Q: What does RPBE on r²SCAN+rVV10 geometries give for a metal-ferroelectric-metal stack of (111)-oriented Pca2_1 Hf0.5Zr0.5O2 and Rh(111) electrodes at zero bias (6 cation planes thick, ordered alloy, fcc Rh strained to fit the film, abrupt single-domain model, polarization counted from cubic fluorite, with 1 O removed for each outermost cation at its top interface, polarized away from the top interface) (remark: not checked against measurements)?
A: The change in electron barrier height at the top interface relative to the stoichiometric interface is -0.37 eV.

Task: estimate the TASK on r²SCAN+rVV10 geometries result for a shorted capacitor of tetragonal (P4mm) PbTiO3 (001) between RuO2-ended SrRuO3(001) electrodes (17 cation planes thick, ending in PbO, cubic perovskite SrRuO3 strained to fit the film, abrupt single-domain model, with Ca in place of all the outermost cations at its top interface, polarized toward the top interface) (remark: not checked against measurements; sensitive to spin; a band edge is near the Fermi level in r2SCAN+rVV10, so carriers may spill into the film; a band edge is near the Fermi level in r2SCAN+rVV10, so carriers may spill into the film in the reference capacitor).
Answer: change in electron barrier height at the top interface relative to the stoichiometric interface -0.05 eV

Q: What does r²SCAN+rVV10 give for a metal-ferroelectric-metal stack of (111)-oriented Pca2_1 Hf0.5Zr0.5O2 and Pt(111) electrodes at zero bias (6 cation planes thick, ordered alloy, fcc Pt strained to fit the film, abrupt single-domain model, polarization counted from cubic fluorite, with 1/2 O removed for each outermost cation at its top interface, polarized away from the top interface) (remark: not checked against measurements; an electrode reconstructed in the reference capacitor)?
A: The change in electron barrier height at the top interface relative to the stoichiometric interface is -0.29 eV.

Task: estimate the RPBE on r²SCAN+rVV10 geometries result for a polar Pca2_1 ZrO2(001) slab between the (110) faces of two tungsten electrodes shorted together (8 cation planes thick, bcc W strained to fit the film, abrupt single-domain model, polarization counted from cubic fluorite, with 1/2 O removed for each outermost cation at its top interface, polarized toward the top interface) (remark: not checked against measurements).
Answer: change in electron barrier height at the top interface relative to the stoichiometric interface -0.54 eV

Q: What does LDA on r²SCAN+rVV10 geometries give for (0001)-oriented wurtzite AlN between shorted (111)-oriented platinum electrodes (8 cation planes thick, fcc Pt strained to fit the film, abrupt single-domain model, with 1/3 N added for each outermost cation at its top interface, polarized away from the top interface) (remark: not checked against measurements; an electrode reconstructed; an electrode reconstructed in the reference capacitor)?
A: The change in electron barrier height at the top interface relative to the stoichiometric interface is -0.84 eV.

Q: What does RPBE on r²SCAN+rVV10 geometries give for a shorted capacitor of polar (Pca21) Hf0.5Zr0.5O2 (001) between O-ended RuO2(100) electrodes (8 cation planes thick, ordered alloy, rutile RuO2 strained to fit the film, abrupt single-domain model, polarization counted from cubic fluorite, with 1/2 O removed and 1/2 N added for each outermost cation at its top interface, polarized toward the top interface) (remark: not checked against measurements; an electrode reconstructed; the film became distorted at an interface; sensitive to spin in the reference capacitor; the reference film became distorted at an interface)?
A: The change in electron barrier height at the top interface relative to the stoichiometric interface is -0.16 eV.

Task: estimate the r²SCAN+rVV10 result for a polar Pca2_1 HfO2(001) slab between the (110) faces of two molybdenum electrodes shorted together (8 cation planes thick, bcc Mo strained to fit the film, abrupt single-domain model, polarization counted from cubic fluorite, with 1 O removed for each outermost cation at its top interface, polarized away from the top interface) (remark: not checked against measurements).
Answer: change in electron barrier height at the top interface relative to the stoichiometric interface -0.28 eV

Task: estimate the TASK on r²SCAN+rVV10 geometries result for a wurtzite Al0.67Sc0.33N(0001) film sandwiched between Ti-terminated TiN(111) electrodes under short-circuit conditions (8 cation planes thick, ordered alloy with zigzag chains of the rarer cation, rock-salt TiN strained to fit the film, abrupt single-domain model, with 1/3 N removed and 1/3 O added for each outermost cation at its top interface, polarized toward the top interface) (remark: not checked against measurements; the electrode is strained by up to 5.6%).
Answer: change in electron barrier height at the top interface relative to the stoichiometric interface -1.10 eV